Simulation summary

We ran HSE06 (relaxed in HSE06) on one added water molecule (whole or as two hydroxyls) in amorphous In-Ga-Zn oxide (In:Ga:Zn = 1:1:4) (mean over sites beside voids) (remark: a learned potential made the glass; not checked against measurements, and a related check on crystals missed) and found that its energy difference ΔE (two hydroxyls minus intact molecule) is -0.58 eV.

We ran HISS on one H₂O added to a-In-Zn-O (In:Zn = 1:3), either as a molecule or as 2 OH (at a site beside a void where it rests at charge 0 as two hydroxyls, with O bonded to Zn at 2.00 Å, In at 2.14 Å, Zn at 2.15 Å, and O bonded to Zn at 1.94 Å, Zn at 2.02 Å, Zn at 2.10 Å) (remark: a learned potential made the glass; not checked against measurements, and a related check on crystals missed; one site in one model; includes a lasting rearrangement of the glass) and found that its energy difference ΔE (two hydroxyls minus intact molecule) is -0.58 eV.